According to hybrid DFT (HSE06), Fe3PdNi12 (P4/mmm) has a volume per atom of 11 A^3/atom.
At the DFT (PBEsol) level, orthorhombic V₄WCr₃N₄ (#38) shows a volume per atom of 10 A^3/atom.
According to PET-OMAD-S (machine-learned potential), rhombohedral VZrCN (#160) has a volume per atom of 10 A^3/atom.
According to hybrid DFT (HSE06), orthorhombic Ag₃PSe₄ (#31) ((100) plane strained biaxially by +1.6%) (remark: doubtful: this method may have relaxed the cell to another structure than the given one) has a volume per atom of 26 A^3/atom.